Relaxed structures from a DFT study of K on Ga's site in GaAlAs2 (P-4m2)

They can include metastable forms and reference structures, such as a clean host or a free molecule. Learned potentials proposed many of the starting structures, and made any amorphous part.

A periodic cell (Al24As48Ga23K, charge +1, atomic moments summing to 0.5 μB), relaxed in r2SCAN:
96
Lattice="8.0284 0 -11.3381 4.0142 12.0426 -5.6691 8.0284 4.0142 11.3381" pbc="T T T"
K 12.065 11.758 -16.084
As 10.088 11.996 -12.866
As 13.994 11.959 -12.871
As 9.954 7.967 -12.58
Ga 12.041 12.017 -11.375
Ga 12.042 8.01 -11.265
As 16.012 14.036 -9.979
As 12.055 6.001 -9.88
As 8.036 6.093 -9.906
As 12.05 10.049 -9.91
As 8.05 10.152 -9.908
As 8.036 2.579 -9.632
Al 10.116 2.044 -8.469
Al 10.041 6.027 -8.49
Al 14.056 10.04 -8.499
Al 10.048 10.059 -8.495
As 6.144 8.064 -7.245
As 10.047 8.042 -7.093
As 14.056 8.039 -7.088
As 5.97 12.096 -7.072
As 10.069 12.056 -7.083
As 14.057 12.052 -7.098
As 10.054 4.041 -7.05
As 6.016 4.087 -7.044
Ga 7.998 12.061 -5.773
Ga 4.054 0.069 -5.723
Ga 8.051 8.029 -5.67
Ga 12.054 8.04 -5.664
Ga 16.041 12.048 -5.66
Ga 12.063 12.06 -5.666
Ga 8.046 4.019 -5.642
Ga 12.067 4.044 -5.646
As 8.025 1.986 -4.278
As 8.03 10.05 -4.29
As 12.043 10.055 -4.252
As 16.069 14.074 -4.284
As 4.029 2.108 -4.249
As 8.031 6.035 -4.237
As 12.055 6.048 -4.238
As 16.052 10.055 -4.238
As 12.063 14.056 -4.228
As 4.023 6.323 -4.043
As 4.021 8.931 -3.901
Al 10.028 2.011 -2.853
Al 2.012 1.974 -2.842
Al 6.04 2.007 -2.837
Al 10.05 6.02 -2.832
Al 14.051 5.968 -2.811
Al 6.143 9.791 -2.763
Al 10.032 10.031 -2.849
Al 14.038 10.051 -2.83
Al 17.955 13.838 -2.762
Al 14.077 14.066 -2.834
Al 6.099 6.019 -2.734
Al 17.994 10.068 -2.748
As 2.042 4.006 -1.449
As 6.032 3.988 -1.393
As 10.018 4.013 -1.428
As 14.107 4.011 -1.411
As 10.052 8.03 -1.42
As 14.049 8.031 -1.449
As 10.031 12.043 -1.447
As 14.034 12.066 -1.419
As 6.106 7.935 -1.237
Ga 12.087 4.028 -0.105
Ga 16.069 8.199 -0.103
Ga 8.005 12.027 -0.075
Ga 4.016 4.015 0.012
Ga 8.048 4.01 0.019
Ga 12.063 8.043 -0.015
Ga 12.025 12.085 -0.009
Ga 8.125 7.996 0.094
Ga 15.967 12.135 0.089
As 4.034 1.993 1.4
As 12.046 6.026 1.39
As 8.014 10.054 1.401
As 12.041 10.058 1.389
As 12.039 14.08 1.42
As 8.069 5.999 1.481
Al 6.026 2.016 2.828
Al 14.047 10.024 2.775
Al 10.024 10.05 2.768
Al 9.983 14.153 2.776
Al 14.069 14.204 2.804
Al 6.041 6.018 2.861
Al 10.082 6.023 2.856
Al 13.98 6.086 2.869
As 9.932 12.075 4.124
As 10.007 8.088 4.241
As 6.031 4.014 4.257
As 10.058 4.03 4.256
Ga 12.058 12.14 5.198
Ga 12.013 8.102 5.619
Ga 8.037 4.036 5.673
Ga 8.013 8.035 5.691
As 8.027 6.036 7.098

A periodic cell (Al12As24Ga11K, charge +1, atomic moments summing to 0.5 μB), relaxed in r2SCAN with forces of up to 0.11 eV/Å left:
48
Lattice="-4.0142 -8.0284 -5.6691 4.0142 -8.0284 5.6691 -8.0284 4.0142 5.6691" pbc="T T T"
Al -6.157 -5.978 -2.804
Al -1.989 -10.14 -2.739
Al -1.973 -5.891 -2.73
As -6.055 -8.026 -1.459
As -2.043 -8.013 -1.48
As -2.028 -12.128 -1.357
As -6.047 -3.965 -1.403
As -2.002 -3.92 -1.343
Ga -4.035 -7.997 -0.055
Ga -8.029 -3.999 0.016
Ga -4.029 -3.996 0.022
K -11.517 -3.977 0.647
As -4.032 -10.004 1.343
As -0.023 -9.988 1.43
As -0.028 -6.081 1.442
As -8.1 -6.037 1.398
As -4.06 -6.018 1.389
As -8.103 -1.977 1.408
As -4.073 -1.983 1.393
As -0.048 -13.428 1.824
As -0.056 -2.571 1.798
Al -6.051 -9.977 2.72
Al -2.06 -10.017 2.799
Al -6.071 -6.017 2.793
Al -2.064 -6.029 2.813
Al -6.073 -2.01 2.796
Al 1.974 -9.954 2.867
Al 1.975 -6.108 2.87
Al -2.146 -2.059 2.876
As -5.69 -12.053 3.907
As -6.04 -8.026 4.202
As -2.038 -8.03 4.221
As -6.067 -4.016 4.203
As -6.047 -0.015 4.222
As 2.125 -8.035 4.325
As -2.096 -4.066 4.284
Ga 0.041 -8.05 5.55
Ga -8.029 -7.969 5.609
Ga -4.039 -8.024 5.628
Ga -8.055 -4.01 5.623
Ga -8.02 -0.061 5.642
Ga -4.05 -0.018 5.647
Ga -4.095 -4.038 5.682
Ga -0.061 -4.019 5.663
As -0.032 -6.058 7.021
As -4.094 -6.053 7.07
As -4.085 -2.015 7.066
Al -2.05 -6.102 8.396

A periodic cell (Al12As24Ga11K, charge +2, net moment 2 μB), relaxed in HSE06:
48
Lattice="-4.0142 -8.0284 -5.6691 4.0142 -8.0284 5.6691 -8.0284 4.0142 5.6691" pbc="T T T"
Al -1.997 -10.059 -2.777
Al -1.978 -5.944 -2.769
Al -6.106 -5.948 -2.652
As -2 -7.991 -1.472
As -2.027 -12.097 -1.424
As -6.045 -8.006 -1.381
As -5.836 -3.902 -1.371
As -1.975 -3.94 -1.389
Ga -3.979 -7.884 -0.061
Ga -7.835 -4.103 -0.07
Ga -0.04 -11.956 -0.031
Ga -4.029 -11.888 -0.048
Ga -0.013 -8.014 -0.018
Ga -0.016 -4.094 0.016
Ga -3.909 -3.972 0.087
K -11.122 -3.864 0.1
As -3.944 -9.871 1.306
As -8.124 -2.077 1.331
As -0.003 -9.982 1.42
As -8.088 -6.069 1.389
As -0.011 -6.063 1.454
As -4.034 -5.981 1.455
As -4.075 -1.964 1.487
As -0.069 -2.311 1.649
As -0.091 -13.618 1.741
Al -5.967 -10.066 2.605
Al -2.011 -9.987 2.8
Al -6.076 -6.116 2.814
Al -2.019 -5.99 2.84
Al -6.137 -2.137 2.8
Al 1.942 -9.935 2.911
Al 1.961 -6.127 2.9
Al -2.105 -1.985 2.918
As -5.264 -12.295 3.509
As -6.087 -8.181 4.193
As -2.1 -7.992 4.248
As -6.064 -4.115 4.22
As -2.06 -4.014 4.281
As -6.064 -0.176 4.27
As 2.126 -8.014 4.439
Ga -0.02 -8.314 5.417
Ga -4.119 -8.089 5.633
Ga -4.075 -4.052 5.665
Ga -4.048 -0.068 5.686
As -4.183 -6.087 7.039
As -4.086 -2.075 7.098
As -0.124 -5.601 7.394
Al -2.264 -6.336 8.447

A periodic cell (Al12As24Ga11K, charge +1, net moment 1 μB), relaxed in HSE06:
48
Lattice="-4.0142 -8.0284 -5.6691 4.0142 -8.0284 5.6691 -8.0284 4.0142 5.6691" pbc="T T T"
Al -2.109 -5.92 -2.852
Al -1.973 -10.053 -2.709
Al -5.928 -5.876 -2.718
As -1.997 -7.942 -1.48
As -1.989 -12.092 -1.377
As -6.047 -7.928 -1.385
As -1.983 -3.95 -1.402
As -5.837 -3.876 -1.354
Ga -3.976 -7.862 -0.066
Ga -7.838 -4.038 -0.055
Ga -4.017 -11.869 -0.04
Ga -0.034 -8.039 -0.012
K -11.191 -4.388 -0.04
Ga -0.041 -4.097 0.019
Ga -0.027 -12.098 0.095
Ga -3.903 -3.936 0.091
As -3.942 -9.841 1.31
As -0.015 -10.02 1.399
As -0.03 -6.073 1.447
As -8.097 -6.025 1.399
As -8.141 -2.035 1.363
As -0.071 -14.06 1.465
As -4.045 -5.953 1.455
As -4.068 -1.928 1.504
As -0.07 -2.462 1.824
Al -5.962 -10.018 2.625
Al -2 -9.969 2.808
Al -6.081 -6.085 2.831
Al -2.032 -5.955 2.846
Al -6.144 -2.082 2.81
Al 1.907 -9.941 2.902
Al 1.947 -6.08 2.888
Al -2.125 -1.945 2.977
As -5.218 -12.246 3.485
As -6.108 -8.142 4.213
As -2.101 -7.961 4.247
As -6.07 -4.074 4.227
As -2.076 -3.993 4.315
As -6.064 -0.11 4.28
As 2.086 -7.993 4.37
Ga -0.021 -8.294 5.41
Ga -4.124 -8.072 5.629
Ga -4.089 -4.037 5.69
Ga -4.036 -0.024 5.693
As -4.181 -6.074 7.056
As -4.08 -2.04 7.102
As -0.045 -5.559 7.418
Al -2.204 -6.298 8.398

A periodic cell (Al12As24Ga11K, net moment 2 μB), relaxed in HSE06:
48
Lattice="-4.0142 -8.0284 -5.6691 4.0142 -8.0284 5.6691 -8.0284 4.0142 5.6691" pbc="T T T"
Al -2.08 -10.119 -2.836
Al -6.166 -6.044 -2.758
Al -1.927 -5.948 -2.691
As -2.007 -12.13 -1.451
As -1.985 -8.058 -1.477
As -6.027 -8.09 -1.444
As -5.981 -4.009 -1.385
As -1.944 -3.938 -1.347
Ga -3.986 -8.014 -0.073
Ga -0.041 -11.966 -0.033
Ga -3.964 -4.034 0.035
Ga -7.933 -4.074 0.063
Ga 0.032 -3.944 0.087
As -3.96 -10.04 1.305
As 0 -9.992 1.389
As -8.07 -6.103 1.43
As -4.022 -6.065 1.414
As -0.007 -6.016 1.388
As -8.065 -2.029 1.415
As -4.016 -2.024 1.415
As -0.011 -1.981 1.445
As -0.042 -13.423 1.933
Al -5.976 -10.03 2.664
Al -2.01 -10.062 2.802
Al 1.989 -10.014 2.832
Al -6.043 -6.089 2.816
Al -2.003 -6.069 2.813
Al 1.955 -6.15 2.837
Al -6.025 -2.066 2.819
Al -1.983 -2.078 2.807
As -5.386 -12.154 3.74
As -6.048 -8.123 4.222
As -2.019 -8.078 4.219
As 2.103 -8.091 4.237
As -6.028 -4.077 4.221
As -2.036 -4.073 4.231
As -6.045 -0.067 4.245
Ga 0.079 -8.136 5.525
Ga -4.022 -8.078 5.623
Ga -0.007 -4.068 5.615
Ga -8.028 -3.98 5.647
Ga -4.019 -0.061 5.642
K -7.396 -11.467 5.705
Ga -4.021 -4.078 5.654
As 0.031 -6.132 6.958
As -4.049 -6.096 7.057
As -4.055 -2.066 7.07
Al -1.978 -6.22 8.352

A periodic cell (Al12As24Ga11K, charge -1, net moment 1 μB), relaxed in HSE06:
48
Lattice="-4.0142 -8.0284 -5.6691 4.0142 -8.0284 5.6691 -8.0284 4.0142 5.6691" pbc="T T T"
Al -5.996 -5.95 -2.87
Al -2.083 -5.925 -2.852
Al -1.972 -10.098 -2.699
As -1.998 -7.971 -1.491
As -2.003 -12.128 -1.361
As -6.05 -7.957 -1.439
As -5.964 -3.971 -1.409
As -1.995 -3.957 -1.405
Ga -3.994 -7.97 -0.079
Ga -0.034 -8.09 -0.012
Ga -0.033 -4.115 0.014
Ga -3.981 -3.983 0.013
Ga -7.957 -3.937 -0.021
Ga -0.025 -12.155 0.086
As -4.019 -9.945 1.334
As -0.014 -14.127 1.436
As -0.039 -10.086 1.384
As -0.039 -6.108 1.409
As -8.093 -5.979 1.403
As -4.057 -6 1.405
As -4.056 -1.961 1.395
As -8.081 -1.948 1.419
As -0.078 -2.652 1.958
Al -6.033 -9.904 2.732
Al -2.042 -10.015 2.805
Al 1.928 -9.97 2.84
Al -6.07 -5.981 2.828
Al -2.055 -6.01 2.829
Al -6.063 -1.952 2.817
Al 1.947 -6.091 2.858
Al -2.167 -2 2.939
As -5.432 -11.962 3.738
As -6.092 -7.987 4.242
As -2.043 -8.02 4.22
As 2.075 -8.043 4.237
As -6.056 -3.97 4.232
As -6.058 0.072 4.235
As -2.107 -4.036 4.308
Ga 0.058 -8.037 5.529
Ga -4.051 -8.003 5.624
Ga -4.089 -4.03 5.73
Ga -0.04 -4.003 5.678
Ga -4.043 0.032 5.653
K -7.414 3.368 5.7
As 0.048 -6.081 6.994
As -4.074 -6.047 7.112
As -4.083 -1.968 7.079
Al -1.957 -6.021 8.363

A periodic cell (Al12As24Ga11K, charge -2), relaxed in HSE06:
48
Lattice="-4.0142 -8.0284 -5.6691 4.0142 -8.0284 5.6691 -8.0284 4.0142 5.6691" pbc="T T T"
Al -5.961 -5.934 -2.876
Al -1.955 -10.108 -2.755
Al -2.022 -5.921 -2.844
As -6.027 -7.965 -1.467
As -1.985 -7.993 -1.519
As -1.928 -12.105 -1.357
As -5.985 -3.954 -1.422
As -1.981 -3.936 -1.418
Ga -3.978 -7.977 -0.087
Ga -8.033 -3.935 -0.093
Ga -8.037 -7.991 -0.028
Ga -3.981 -3.962 -0.008
Ga 0.028 -12.184 0.065
K 0.102 -0.749 0.292
As -0.019 -10.114 1.346
As -3.986 -9.963 1.328
As -0.025 -6.143 1.312
As -8.053 -5.959 1.375
As -4.016 -5.989 1.383
As -8.045 -1.957 1.396
As -4.019 -1.939 1.391
As 0.044 -14.096 1.466
As -0.024 -2.995 2.138
Al -5.976 -9.967 2.747
Al -2.004 -10.002 2.792
Al 1.92 -9.965 2.82
Al -6.036 -5.983 2.801
Al -1.995 -5.974 2.802
Al 1.932 -6.011 2.797
Al -6.033 -1.938 2.801
Al -2.082 -2.026 2.904
As -5.897 -11.93 4.069
As 1.969 -7.981 4.139
As -6.049 -7.993 4.213
As -2.054 -7.992 4.206
As -6.026 -3.974 4.206
As -6.023 0.094 4.196
As -2.12 -4.029 4.327
Ga 0.024 -7.996 5.533
Ga -4.046 -7.978 5.639
Ga -8.042 -4.118 5.613
Ga 0 -4.001 5.633
Ga -4.086 -4.03 5.749
Ga -8.025 -0.09 5.653
As 0.05 -6.036 7.02
As -4.051 -6.031 7.147
As -4.047 -1.956 7.082
Al -1.933 -5.908 8.434

A periodic cell (Al12As24Ga11K, charge -1, net moment 1 μB), relaxed in HSE06:
48
Lattice="-4.0142 -8.0284 -5.6691 4.0142 -8.0284 5.6691 -8.0284 4.0142 5.6691" pbc="T T T"
Al -5.913 -5.946 -2.848
As -5.995 -7.979 -1.45
As -1.967 -7.995 -1.469
As -6.002 -3.963 -1.412
As -1.98 -3.956 -1.389
As -1.891 -12.043 -1.349
Ga -8.056 -3.958 -0.068
Ga -3.983 -12.022 -0.036
Ga -7.999 -7.991 -0.018
Ga -3.968 -7.996 -0.049
Ga -4.001 -3.986 0.003
K -0.415 -0.692 0.103
As -0.015 -6.119 1.315
As -0.01 -10.106 1.359
As -3.978 -9.991 1.362
As -8.01 -5.971 1.382
As -3.989 -6.003 1.402
As -8.01 -1.977 1.41
As -3.972 -1.971 1.41
As 0.082 -14.108 1.469
As 0.024 -2.87 2.05
Al -5.956 -10.023 2.807
Al -1.992 -10.022 2.81
Al -6.008 -5.998 2.808
Al -1.978 -5.961 2.813
Al -6 -1.956 2.811
Al -10.01 -1.937 2.841
Al -9.95 -6.037 2.881
Al -2.037 -2.04 2.941
As 1.528 -7.955 3.822
As -6 -11.976 4.184
As -6.015 -8.007 4.219
As -2.052 -7.993 4.198
As -6 -3.988 4.206
As -5.978 0.062 4.205
As -2.082 -4.035 4.342
Ga -8.002 -4.106 5.621
Ga -7.982 -0.065 5.636
Ga -7.961 -8.177 5.738
Ga -4.03 -8.005 5.654
Ga -0.079 -7.983 5.662
Ga -4.067 -4.027 5.735
As -3.986 -6.031 7.126
As 0.078 -5.992 7.067
As -3.985 -1.966 7.078
Al -6.046 -6.079 8.414
Al -6.046 -1.828 8.387
Al -1.914 -5.92 8.489

A periodic cell (Al12As24Ga11K), relaxed in HSE06 with forces of up to 0.11 eV/Å left:
48
Lattice="-4.0142 -8.0284 -5.6691 4.0142 -8.0284 5.6691 -8.0284 4.0142 5.6691" pbc="T T T"
Al -6.269 -6.294 -2.885
Al -2.08 -10.11 -2.841
Al -1.945 -5.922 -2.636
As -5.615 -4.145 -1.799
As -1.964 -8.05 -1.478
As -1.985 -12.132 -1.448
As -6.039 -8.192 -1.429
As -1.85 -3.913 -1.315
Ga -3.976 -8.037 -0.086
Ga -0.082 -11.85 0.042
Ga -3.892 -4.048 0.022
Ga -8.201 -4.146 0.134
As -3.982 -10.052 1.288
As 0.052 -9.853 1.353
As -4.022 -6.086 1.399
As 0.011 -5.943 1.393
As -8.068 -2.055 1.415
As -4.013 -2.036 1.387
As 0.029 -1.835 1.401
As -8.023 -6.164 1.456
As -0.174 -13.274 2.146
Al -5.928 -10.085 2.749
Al -1.979 -10.03 2.684
Al 1.963 -6.169 2.844
Al -1.998 -6.105 2.798
Al -6.005 -2.074 2.815
Al -1.941 -2.132 2.761
Al -6.01 -6.102 2.855
As -5.536 -12.165 3.913
As -2.063 -8.13 4.196
As 2.065 -8.114 4.234
As -5.992 -4.067 4.217
As -2.033 -4.11 4.211
As -6.016 -0.08 4.248
As -6.085 -8.133 4.28
Ga 0.033 -8.172 5.477
Ga -4.039 -8.082 5.636
Ga -0.004 -4.076 5.592
Ga -7.994 -3.874 5.615
K -7.632 -11.15 5.739
Ga -3.995 -4.088 5.672
Ga -4.017 -0.132 5.667
Ga -7.927 0.159 5.795
As -0.062 -6.173 6.887
As -4.014 -6.106 7.078
As -4.013 -2.105 7.126
Al -1.952 -6.183 8.412
Al -6.016 -6 8.493

A periodic cell (Al12As24Ga11K, charge +2), relaxed in HSE06:
48
Lattice="-4.0142 -8.0284 -5.6691 4.0142 -8.0284 5.6691 -8.0284 4.0142 5.6691" pbc="T T T"
Al -2.054 -5.928 -2.836
Al -1.967 -10.073 -2.724
Al -5.997 -5.895 -2.697
As -2.004 -7.961 -1.483
As -2.019 -12.115 -1.38
As -6.041 -7.956 -1.387
As -5.841 -3.881 -1.353
As -1.986 -3.946 -1.402
Ga -3.978 -7.873 -0.066
Ga -7.84 -4.049 -0.06
Ga -0.016 -12.042 0.008
Ga -4.03 -11.884 -0.025
Ga -0.026 -4.072 -0.019
K -11.167 -4.279 0.062
Ga -3.906 -3.946 0.088
As -3.946 -9.852 1.311
As -8.132 -2.038 1.349
As -0.007 -10 1.414
As -8.096 -6.035 1.39
As -4.047 -5.962 1.445
As -0.034 -6.061 1.472
As -4.066 -1.941 1.491
As -0.076 -13.893 1.552
As -0.065 -2.502 1.82
Al -5.967 -10.036 2.62
Al -2.01 -9.978 2.805
Al -6.081 -6.081 2.815
Al -2.05 -5.965 2.849
Al -6.139 -2.09 2.797
Al 1.93 -9.923 2.9
Al 1.962 -6.101 2.887
Al -2.126 -1.965 2.958
As -5.244 -12.261 3.502
As -6.089 -8.14 4.187
As -2.096 -7.974 4.246
As -6.065 -4.075 4.217
As -2.069 -4.012 4.314
As -6.049 -0.128 4.275
As 2.114 -7.994 4.409
Ga -0.016 -8.278 5.421
Ga -4.122 -8.072 5.622
Ga -8.053 -4.007 5.629
Ga -4.091 -4.029 5.681
Ga -4.032 -0.035 5.692
As -4.182 -6.075 7.041
As -4.081 -2.046 7.099
As -0.08 -5.585 7.413
Al -2.241 -6.301 8.422

A periodic cell (Al12As24Ga11K, charge +2, net moment 2 μB), relaxed in DD-RSH-CAM with forces of up to 0.11 eV/Å left:
48
Lattice="-4.0142 -8.0284 -5.6691 4.0142 -8.0284 5.6691 -8.0284 4.0142 5.6691" pbc="T T T"
Al -2.005 -10.059 -2.781
Al -1.981 -5.946 -2.774
Al -6.112 -5.955 -2.657
As -2 -7.992 -1.481
As -2.023 -12.098 -1.432
As -6.044 -8.008 -1.383
As -5.836 -3.905 -1.381
As -1.973 -3.939 -1.396
Ga -4.028 -11.893 -0.052
Ga -3.976 -7.883 -0.061
Ga -7.836 -4.106 -0.07
Ga -0.038 -11.964 -0.029
Ga -0.013 -8.012 -0.018
Ga -0.015 -4.087 0.018
Ga -3.908 -3.963 0.088
K -11.113 -3.863 0.099
As -3.944 -9.876 1.311
As -8.128 -2.077 1.33
As 0.001 -9.982 1.425
As -8.091 -6.07 1.397
As -0.008 -6.062 1.463
As -4.037 -5.977 1.459
As -4.077 -1.954 1.496
As -0.073 -2.287 1.639
As -0.096 -13.638 1.74
Al -5.97 -10.072 2.606
Al -2.008 -9.985 2.801
Al -6.077 -6.12 2.814
Al -2.02 -5.989 2.84
Al -6.142 -2.141 2.798
Al 1.942 -9.927 2.92
Al 1.965 -6.131 2.906
Al -2.102 -1.981 2.914
As -5.27 -12.299 3.506
As -6.089 -8.186 4.186
As -2.092 -7.989 4.248
As -6.063 -4.119 4.215
As -2.063 -4.012 4.274
As -6.063 -0.182 4.266
As 2.15 -8.01 4.454
Ga -0.009 -8.293 5.43
Ga -4.119 -8.086 5.63
Ga -4.076 -4.054 5.665
Ga -4.048 -0.067 5.687
As -4.191 -6.088 7.046
As -4.088 -2.075 7.104
As -0.132 -5.609 7.393
Al -2.272 -6.342 8.45

A periodic cell (Al12As24Ga11K, charge +1, net moment 1 μB), relaxed in DD-RSH-CAM:
48
Lattice="-4.0142 -8.0284 -5.6691 4.0142 -8.0284 5.6691 -8.0284 4.0142 5.6691" pbc="T T T"
Al -2.112 -5.922 -2.855
Al -1.981 -10.051 -2.712
Al -5.933 -5.881 -2.722
As -1.995 -7.941 -1.486
As -1.986 -12.091 -1.384
As -6.049 -7.926 -1.386
As -1.984 -3.951 -1.408
As -5.835 -3.875 -1.364
Ga -3.975 -7.858 -0.068
Ga -7.839 -4.042 -0.06
Ga -4.016 -11.872 -0.044
Ga -0.033 -8.039 -0.013
K -11.17 -4.392 -0.041
Ga -0.042 -4.093 0.024
Ga -0.024 -12.104 0.094
Ga -3.903 -3.927 0.093
As -3.94 -9.841 1.315
As -0.011 -10.022 1.407
As -8.104 -6.026 1.403
As -8.145 -2.037 1.364
As -0.075 -14.077 1.463
As -0.028 -6.075 1.457
As -4.048 -5.949 1.461
As -4.072 -1.916 1.511
As -0.077 -2.444 1.82
Al -5.963 -10.025 2.624
Al -1.999 -9.964 2.81
Al -6.086 -6.089 2.829
Al -2.034 -5.953 2.845
Al -6.149 -2.085 2.809
Al 1.907 -9.933 2.912
Al 1.952 -6.083 2.893
Al -2.127 -1.94 2.976
As -5.222 -12.254 3.475
As -6.107 -8.147 4.206
As -2.092 -7.955 4.247
As -6.07 -4.078 4.22
As -2.076 -3.991 4.308
As -6.067 -0.115 4.277
As 2.107 -7.988 4.386
Ga -0.011 -8.258 5.433
Ga -4.121 -8.072 5.627
Ga -4.089 -4.04 5.688
Ga -4.039 -0.026 5.694
As -4.187 -6.075 7.062
As -4.081 -2.043 7.107
As -0.046 -5.58 7.407
Al -2.21 -6.307 8.397

A periodic cell (Al12As24Ga11K, net moment 2 μB), relaxed in DD-RSH-CAM:
48
Lattice="-4.0142 -8.0284 -5.6691 4.0142 -8.0284 5.6691 -8.0284 4.0142 5.6691" pbc="T T T"
Al -2.084 -10.117 -2.838
Al -6.169 -6.05 -2.762
Al -1.928 -5.949 -2.693
As -2.008 -12.131 -1.459
As -1.984 -8.059 -1.484
As -6.025 -8.091 -1.447
As -5.987 -4.013 -1.393
As -1.942 -3.937 -1.353
Ga -3.984 -8.015 -0.073
Ga -0.042 -11.973 -0.035
Ga -3.966 -4.033 0.03
Ga -7.938 -4.076 0.066
Ga 0.032 -3.936 0.087
As -3.961 -10.042 1.314
As 0.002 -9.995 1.392
As -8.072 -6.107 1.439
As -4.023 -6.063 1.417
As -0.006 -6.012 1.395
As -8.066 -2.025 1.417
As -4.019 -2.025 1.421
As -0.013 -1.962 1.44
As -0.044 -13.428 1.94
Al -5.982 -10.034 2.667
Al -2.008 -10.063 2.802
Al 1.989 -10.011 2.836
Al 1.958 -6.154 2.841
Al -6.042 -6.09 2.817
Al -2.005 -6.069 2.813
Al -6.028 -2.068 2.818
Al -1.984 -2.075 2.804
As -5.391 -12.155 3.738
As -6.049 -8.126 4.216
As -2.011 -8.078 4.216
As 2.129 -8.092 4.245
As -6.026 -4.078 4.216
As -2.039 -4.071 4.223
As -6.048 -0.068 4.239
Ga 0.091 -8.138 5.524
Ga -4.021 -8.076 5.619
Ga -0.009 -4.066 5.613
Ga -8.028 -3.978 5.647
Ga -4.021 -0.06 5.641
K -7.386 -11.461 5.708
Ga -4.021 -4.079 5.656
As 0.027 -6.131 6.96
As -4.051 -6.098 7.064
As -4.058 -2.065 7.074
Al -1.982 -6.219 8.355

A periodic cell (Al12As24Ga11K, charge -1, net moment 1 μB), relaxed in DD-RSH-CAM:
48
Lattice="-4.0142 -8.0284 -5.6691 4.0142 -8.0284 5.6691 -8.0284 4.0142 5.6691" pbc="T T T"
Al -6.001 -5.954 -2.868
Al -2.08 -5.927 -2.854
Al -1.975 -10.092 -2.706
As -1.999 -7.972 -1.496
As -1.999 -12.115 -1.364
As -6.055 -7.96 -1.442
As -5.961 -3.97 -1.419
As -2.003 -3.961 -1.408
Ga -3.996 -7.971 -0.08
Ga -0.034 -8.094 -0.016
Ga -0.033 -4.12 0.011
Ga -3.984 -3.985 0.021
Ga -7.956 -3.94 -0.023
Ga -0.02 -12.157 0.087
As -4.019 -9.948 1.337
As -0.015 -14.137 1.441
As -0.039 -10.087 1.395
As -0.038 -6.115 1.415
As -8.094 -5.977 1.408
As -4.055 -6.006 1.413
As -8.079 -1.952 1.42
As -4.061 -1.958 1.402
As -0.081 -2.653 1.96
Al -6.034 -9.899 2.729
Al -2.045 -10.012 2.806
Al 1.932 -9.973 2.842
Al -6.071 -5.981 2.825
Al -2.052 -6.005 2.83
Al -6.066 -1.948 2.82
Al 1.948 -6.078 2.859
Al -2.169 -1.999 2.938
As -5.44 -11.96 3.734
As -6.087 -7.985 4.238
As -2.035 -8.016 4.215
As 2.087 -8.038 4.229
As -6.056 -3.97 4.222
As -6.056 0.075 4.234
As -2.107 -4.034 4.304
Ga 0.065 -8.036 5.53
Ga -4.045 -8.004 5.624
Ga -4.091 -4.027 5.727
Ga -0.04 -4.004 5.676
Ga -4.044 0.032 5.658
K -7.409 3.358 5.699
As 0.042 -6.079 7.002
As -4.074 -6.044 7.111
As -4.084 -1.969 7.085
Al -1.963 -6.023 8.365

A periodic cell (Al12As24Ga11K, charge -2), relaxed in DD-RSH-CAM:
48
Lattice="-4.0142 -8.0284 -5.6691 4.0142 -8.0284 5.6691 -8.0284 4.0142 5.6691" pbc="T T T"
Al -5.963 -5.934 -2.873
Al -1.957 -10.104 -2.761
Al -2.018 -5.921 -2.84
As -6.028 -7.965 -1.473
As -1.987 -7.994 -1.522
As -1.927 -12.099 -1.365
As -5.988 -3.95 -1.43
As -1.989 -3.934 -1.42
Ga -3.98 -7.978 -0.087
Ga -8.038 -3.937 -0.095
Ga -8.035 -7.992 -0.027
Ga -3.988 -3.967 -0.002
Ga 0.032 -12.184 0.062
K 0.1 -0.756 0.302
As -3.989 -9.968 1.329
As -0.025 -6.147 1.319
As -0.018 -10.116 1.358
As -8.055 -5.959 1.378
As -4.015 -5.995 1.393
As -8.043 -1.961 1.402
As -4.017 -1.937 1.392
As 0.046 -14.097 1.471
As -0.028 -2.999 2.143
Al -5.977 -9.965 2.748
Al -2.009 -10 2.789
Al 1.929 -9.963 2.82
Al -6.038 -5.979 2.798
Al -1.993 -5.972 2.802
Al 1.934 -6.007 2.795
Al -6.029 -1.937 2.8
Al -2.085 -2.026 2.906
As -5.911 -11.931 4.068
As 1.98 -7.978 4.137
As -6.043 -7.988 4.206
As -2.044 -7.99 4.197
As -6.026 -3.971 4.198
As -6.02 0.092 4.193
As -2.122 -4.031 4.323
Ga 0.029 -7.989 5.537
Ga -4.038 -7.984 5.636
Ga -8.042 -4.123 5.611
Ga 0 -4.002 5.627
Ga -8.025 -0.092 5.649
Ga -4.089 -4.027 5.749
As 0.046 -6.027 7.032
As -4.048 -6.034 7.142
As -4.045 -1.955 7.088
Al -1.939 -5.911 8.436

A periodic cell (Al12As24Ga11K, charge -1, net moment 1 μB), relaxed in DD-RSH-CAM:
48
Lattice="-4.0142 -8.0284 -5.6691 4.0142 -8.0284 5.6691 -8.0284 4.0142 5.6691" pbc="T T T"
Al -5.911 -5.946 -2.853
As -5.991 -7.974 -1.455
As -1.967 -7.989 -1.474
As -1.889 -12.041 -1.356
As -6.01 -3.964 -1.417
As -1.98 -3.954 -1.396
Ga -8.066 -3.959 -0.068
Ga -3.984 -12.02 -0.04
Ga -7.998 -7.989 -0.022
Ga -3.966 -7.998 -0.048
Ga -4.004 -3.983 0
K -0.424 -0.704 0.11
As -0.013 -6.117 1.323
As -0.008 -10.112 1.36
As -3.979 -9.994 1.371
As -8.009 -5.972 1.388
As -3.989 -6.001 1.404
As -8.011 -1.975 1.41
As -3.973 -1.972 1.417
As 0.083 -14.134 1.465
As 0.023 -2.869 2.056
Al -5.96 -10.026 2.81
Al -1.989 -10.023 2.81
Al -6.006 -5.996 2.807
Al -1.978 -5.962 2.813
Al -6.003 -1.954 2.81
Al -10.011 -1.936 2.837
Al -9.949 -6.031 2.88
Al -2.039 -2.034 2.943
As 1.545 -7.951 3.825
As -6.024 -11.973 4.194
As -6.019 -8.006 4.211
As -2.045 -7.994 4.195
As -5.997 -3.985 4.201
As -5.978 0.067 4.195
As -2.085 -4.034 4.335
Ga -4.03 -8.002 5.65
Ga -8 -4.107 5.622
Ga -7.98 -0.064 5.632
Ga -7.961 -8.191 5.739
Ga -0.068 -7.984 5.663
Ga -4.069 -4.03 5.739
As -3.984 -6.035 7.137
As 0.079 -5.988 7.071
As -3.983 -1.964 7.079
Al -6.044 -6.073 8.418
Al -6.04 -1.829 8.389
Al -1.912 -5.911 8.491
